Computed values

Compound	Case	Functional	Remark	Result
hydroxylated monoclinic HfO2(001), with 7.6 bridging OH per nm²	reaction O-TaCl4* + H2O → O-TaCl3(OH)* + HCl (co-reactant's ligand exchange; following O-H* + TaCl5 → O-TaCl4* + HCl; the grafted Ta is bonded to two O of the surface), 1.06 nm² cell	rev-vdW-DF2//r2SCAN+rVV10	r2SCAN+rVV10 missed its lab check on barriers; a higher saddle may lie on the way; other bonds change too; the barrier may be largely the molecule's release from another site; the path ends above the lowest product, and the step's own rise may be far lower	maximum rise in energy from any state to a later one on the full reaction and desorption profile 1.32 eV
α-cristobalite SiO2(101) with 4.9 single silanols per nm²	etch step (*O)3SiF + HF(g) + H2O(g) → (*O)2SiF2 + *OH + H2O(g) (HF breaking the Si-O back bond, with H2O as the proton's relay; biaxially strained by +2%), 1.70 nm² cell	HSE06-D3(BJ)//r2SCAN+rVV10 with a ωB97M-V cluster correction	r2SCAN+rVV10 missed its lab check on barriers; a better way to the gas may need less; a higher saddle may lie on the way; a lower path may exist	largest forward energy span between any two states of the reaction profile, including desorption 1.25 eV